Computed values

| Crystal | Space group | Method | net spin moment [μB/atom] |
|---|---|---|---|
| Pt8CsSi8 | P4/m | r²SCAN | 0.0 |
| Ac4Sr2O5S3 | R-3m | r²SCAN | 0.0 |